amorphous InGaZnO4 of low density (4.75 g/cm³), In atom (with a share of the trapped electrons; neighbours O at 2.14, 2.30 and 2.44 Å; nearest metal Zn at 3.24 Å; 3.88 Å from the defect) at interstitial H (charge -1; as a hydroxyl; nearest metals Ga at 2.3 Å, Zn at 2.5 Å, Ga at 2.7 Å, Ga at 2.8 Å and Zn at 3.0 Å) by LAK on r2SCAN geometries (remark: such values missed their lab check, which had only other elements; a learned potential made the glass; it may ionize in a larger cell; metals trap two of the electrons, and in HSE06 such forms are almost never as stable as charge +1; includes a lasting rearrangement of the glass) => QCC C_Q for In-115 -273 MHz, asymmetry parameter of the nuclear quadrupole interaction 0.73